Task: estimate the r2SCAN result for Mg₃EuLa₂ (P3̄m1, No. 164).
Answer: enthalpy of formation -0.10 eV/atom